| Crystal | Case | Theory | Remark | Result |
|---|---|---|---|---|
| free-standing (100) slab of tetragonal (P42/nmc) HfO2 with 8 cation layers | 3 adsorbed H2O per face per 37 Å² surface unit cell, indices based on a 3.6 × 3.6 × 5.2 Å unit cell | r²SCAN+rVV10 | not checked against measurements; it may have no barrier to the lower form; some molecules are loosely bound and turn easily; sensitive to the arrangement of H; only metastable; the k-mesh can miss a band edge | average ionization potential of the two surfaces 6.50 eV; E_vac − E_CBM averaged over both faces 1.58 eV; calculated band gap (counting any surface states) 4.92 eV |
| unsupported (011) nanosheet comprising 8 cationic layers of orthorhombic Pca21-Hf0.5Zr0.5O2 | polar axis c, Hf and Zr in alternate planes, with 1 × (O²⁻ added on the positive face and O²⁻ taken off on the negative face) per 37 Å² cell | HSE06 on r²SCAN+rVV10 geometries | not checked against measurements; it may have no barrier to the lower form; only metastable; the k-mesh can miss a band edge | ionization energy (IE) of the surface toward which the polarization points 7.61 eV; ionization energy of the negative polar surface 6.01 eV; electron affinity E_vac − E_C on the side with positive bound polarization charge 3.03 eV; EA of the negatively polarized surface 1.42 eV; calculated band gap (counting any surface states) 4.59 eV |
| slab model of the monoclinic ZrO2 (111) surface (P21/c, free-standing, 10 cation layers) | pristine surface | one-shot HSE06 on r²SCAN+rVV10 orbitals and geometries | not checked against measurements; the k-mesh can miss a band edge | average ionization potential of the two surfaces 7.87 eV; E_vac − E_CBM averaged over both faces 2.61 eV; calculated band gap (counting any surface states) 5.26 eV |